Computed values

With HSE, we obtain for CuK2Li13O16Si4 (space group C2/m, #12) a theoretical E_g of 4.62 eV. Calculations on O5V2 (space group P42/m, #84) with r2SCAN+D4 yield a density ρ of 3.66 g/cm³ and a formation energy ΔE_cp relative to the most competing phases of 59 meV atom⁻¹. As measured, O5V2 (Pmmn) has a density of 3370 kg/m³, or 3.37 g/cm³ (298 K). Calculations on perovskite GdO3Sc with BEEF-vdW, with faces that a learned potential relaxed and DFT didn't yield a formation energy of a 5 nm nanoparticle from MLIP-relaxed slabs (no DFT relaxation) of -3.382 eV atom⁻¹. With r2SCAN+rVV10, we obtain for AgCs2S3TeV (space group Cc, #9) a volume per atom of 32.1 Å3/atom. Calculations on the (102) facet of CuO2Rb3 (space group P41212, #92) with r2SCAN+rVV10 (remark: about 0.5 eV less on a face of like energy) yield an ionisation energy I at the semilocal level of 1.90 eV and an EA (semi-local DFT) of 0.03 eV. Calculations on the (10-11) facet of Ru6Ti7W (space group R-3, #148) with r²SCAN yield an E_surf of 3.01 J/m2. With r2SCAN, against HSE06's band edges, we obtain for a Cu interstitial in O6SnSr2Zr (space group P21/c, #14) a donor ionization energy ΔE_D from the conduction band edge of 1.19 eV, an E_A − E_V of 4.74 eV and a depth of the deepest CTL from the closest band edge of 2.34 eV. With r²SCAN, we obtain for the (10-10) facet of LaNO4 (space group P-62c, #190) an ionisation energy I at the semilocal level of 5.08 eV and an EA (semi-local DFT) of 2.97 eV. Calculations on CuHg16Mg16S32 (space group P2, #3) (spin-unpolarized) with r²SCAN yield a volume per atom of 24.2 Å3/atom. Calculations on AlMnO3 (space group P-1, #2) with r2SCAN+U yield a density ρ of 4.58 g/cm³ and a formation energy ΔE_cp relative to the most competing phases of 45 meV atom⁻¹. With r²SCAN, we obtain for LiHg2AlO4 (space group P2/c) a theoretical E_g of 2.15 eV. Calculations on the (10-1) facet of C3MoZr2 (space group C2/m, #12) with r²SCAN yield an E_surf of 1.42 J/m2. With r2SCAN+rVV10, we obtain for Mo3N4 (space group R-3m) a density ρ of 8.42 g/cm³, a formation energy ΔE_cp relative to the most competing phases of 95 meV atom⁻¹, an energy of cohesion of 5.83 eV atom⁻¹ and a density of states at the Fermi level of 0.24 per eV per atom. Calculations on Hf2C (space group R-3m) with r²SCAN yield a density ρ of 12.50 g/cm³, an energy of cohesion of 7.52 eV atom⁻¹ and a density of states at the Fermi level of 0.651 per eV per atom. With HSE, we obtain for RbB4CN3 (space group Cmcm) a theoretical E_g (direct) of 2.29 eV and a theoretical E_g (with SOC) of 2.29 eV. With r²SCAN, we obtain for NbNi (space group R-3m, #166) an average vacancy-set energy of 1.70 eV.